DFT results

With DFT (r2SCAN), we obtain for a (1 0 2)-oriented surface of CuZn₂AlSe₄ (space group I4̄2m, tetragonal) a molecular H₂ adsorption energy (DFT, r2SCAN) of -0.06 eV.
With DFT (r2SCAN), we obtain for the (010) surface of Ag2CdSiTeS3 (space group Cm) a molecular H₂ adsorption energy (DFT, r2SCAN) of -0.08 eV.